MACE-MPA-0 (machine-learned potential) gives the (112̄0) PtCuSn₂ surface (P3̄m1, No. 164) (8.2 Å film) a surface energy of 0.8 J/m².
GGA-PBEsol predicts that the (010) InScAl₂O₆ surface (P2₁/c, No. 14) (7.7 Å film) has a surface energy of 1.2 J/m².
PET-OMAD-S (machine-learned potential) predicts that the (110) c-BP surface (9.6 Å film) has a surface energy of 2.2 J/m².
PET-MAD-S 1.6 (machine-learned potential) gives the (112̄0) LiVO₂ surface (R3̄m, No. 166) (6.9 Å film) a surface energy of 1.6 J/m².
GGA-PBEsol predicts that the (100) LiAg₃Cl₄ surface (C2/m, No. 12) (6.4 Å film) (remark: doubtful: it includes the strain energy of another functional's geometry) has a surface energy of 0.2 J/m².
SevenNet-0 (machine-learned potential) predicts that the (001) PdAu surface (P2/m, No. 10) (11.5 Å film) has a surface energy of 1.0 J/m².
PET-MAD-S 1.6 (machine-learned potential) predicts that the (010) orthorhombic WP₂ surface (22.4 Å film) has a surface energy of 1.3 J/m².
RPBE gives the (112̄0) rhombohedral LaGaO₃ surface (8.4 Å film) (remark: doubtful: it includes the strain energy of another functional's geometry) a surface energy of 0.8 J/m².
r²SCAN+rVV10 predicts that a (010)-oriented surface of zuktamrurite (FeP₂) (11.3 Å film) (remark: doubtful: it includes the strain energy of another functional's geometry) has a surface energy of 2.1 J/m².
GGA-PBEsol predicts that the (112̄0) HgZnSSe surface (P3m1, No. 156) (6.1 Å film) has a surface energy of 0.3 J/m².
rigid-ion Morse (force field) predicts that the (100) surface of ZrTiO4 (Pmma) (9.7 Å film) has a surface energy of 1.7 J/m².
WC predicts that the (101̄0) YNiAl surface (P6̄2m, No. 189) (18.1 Å film) (remark: doubtful: it includes the strain energy of another functional's geometry) has a surface energy of 1.8 J/m².
GGA-PBE predicts that the (010) Lu₂Sc₃N₅ surface (Immm, No. 71) (9.2 Å film) has a surface energy of 1.2 J/m².
MACE-MPA-0 (machine-learned potential) predicts that the (100) NiSi surface (Pmmn, No. 59) (9.0 Å film) (remark: doubtful) has a surface energy of 1.7 J/m².
PBE+D3(BJ) gives the (110) surface of AgCuO4 (Imma) (4.1 Å film) (remark: doubtful: it includes the strain energy of another functional's geometry) a surface energy of 0.2 J/m².
SevenNet-0 (machine-learned potential) gives the (001) monoclinic LaTaO₄ surface (P2₁/c, No. 14) (7.6 Å film) a surface energy of 0.8 J/m².
r²SCAN predicts that the (010) surface of PtNiSi2 (Pmc21) (22.9 Å film) has a surface energy of 2.2 J/m².
PET-OMat-S (machine-learned potential) predicts that the (001) arsenopyrite FeAsS surface (5.3 Å film) has a surface energy of 0.9 J/m².
PET-OMAD-S (machine-learned potential) gives the (101̄0) LiMg₂ surface (P3̄m1, No. 164) (8.2 Å film) a surface energy of 0.6 J/m².
PET-OMat-S (machine-learned potential) gives the (100) surface of Fe2Ni (C2/m) (6.1 Å film) a surface energy of 2.1 J/m².
MACE-MPA-0 (machine-learned potential) predicts that the (112̄0) CdGa₄As₄Se surface (R3m, No. 160) (4.1 Å film) has a surface energy of 0.4 J/m².
GGA-PBEsol predicts that the (110) CoNi₂Cu surface (Pmm2, No. 25) (4.0 Å film) has a surface energy of 2.1 J/m².
MACE-MPA-0 (machine-learned potential) gives the (0001) Ta₂WCo₉ surface (R3̄m, No. 166) (12.3 Å film) a surface energy of 2.6 J/m².
DFT-LDA gives the (010) PtPd₃Ni₂Si₃ surface (Amm2, No. 38) (5.3 Å film) (remark: doubtful: it includes the strain energy of another functional's geometry) a surface energy of 2.5 J/m².
GGA-PBE predicts that the (110) MnCoAl₂ surface (P4/mmm, No. 123) (7.9 Å film) (remark: doubtful: it includes the strain energy of another functional's geometry) has a surface energy of 2.1 J/m².
DFT-LDA predicts that the (100) PtCu₃ surface (P2/m, No. 10) (12.6 Å film) has a surface energy of 2.3 J/m².
SevenNet-0+D3(BJ) (machine-learned potential) predicts that the (101) ordered Mg₀.₅Zn₀.₅O surface (I4₁/amd, No. 141) (7.7 Å film) has a surface energy of 1.6 J/m².
GGA-PBE predicts that the (101̄0) AlN surface (13.5 Å film) has a surface energy of 2.1 J/m².
GGA-PBEsol predicts that the (112̄0) Pb₅SSe₂Te₂ surface (R3m, No. 160) (6.6 Å film) has a surface energy of 0.5 J/m².
rigid-ion Morse (force field) predicts that the (100) ordered Ge₀.₅Si₀.₅O₂ surface (Cmmm, No. 65) (9.2 Å film) has a surface energy of 2.1 J/m².
GGA-PBE predicts that the (0001) Ti₃S₄ surface (P6₃/m, No. 176) (8.4 Å film) (remark: doubtful: it includes the strain energy of another functional's geometry) has a surface energy of 0.9 J/m².
MACE-MPA-0 (machine-learned potential) gives the (100) LiCuIn₄ surface (I422, No. 97) (6.7 Å film) a surface energy of 0.5 J/m².